First-principles data

## film of LaGa2 on 6H-SiC(000-1)
r²SCAN with HSE06 band edges results
remark: this method failed its lab check
φBn: 2.03 eV
φBp: 0.88 eV

## TiO2(112) [I41/amd]/ThOS(001)
r²SCAN+rVV10 results
interface separation energy: 1.45 J/m2
shortest interfacial contact distance: 2.41 angstrom
interface dipole barrier: -0.12 eV